DFT results

formula	symmetry	system	theory	remark	result
Al₃Si₂C₂N₃	R3m, #160	(10-14) face	r²SCAN	may be polar	surface energy 3.3 J/m²
Ga₁₅BiLa₈O₃₆	Cm, #8	-	r2SCANh	-	magnetic moment 0.0 μB per atom